DFT results

Cs2NaAsF6 (space group Fm-3m)
functional: r²SCAN
theoretical smallest direct band-gap energy Eg,dir: 5.13 eV

Cs3PbZn2F9 (space group P-3m1)
functional: r²SCAN
theoretical smallest direct band-gap energy Eg,dir: 5.43 eV
theoretical electronic band gap Eg with SOC included: 4.06 eV

NiAs-type barium monoxide (space group P63/mmc)
functional: HSE06
theoretical smallest direct band-gap energy Eg,dir: 3.84 eV
theoretical electronic band gap Eg with SOC included: 3.80 eV
expt.: BaO (NaCl type, Fm-3m): smallest direct gap = 3.98 eV (single crystal, 2 K, direct gap at X point); BaO (rocksalt, Fm-3m): band gap = 4.0 eV

ZnTi2Se4 (space group Fd-3m)
functional: HSE06
theoretical smallest direct band-gap energy Eg,dir: 0.95 eV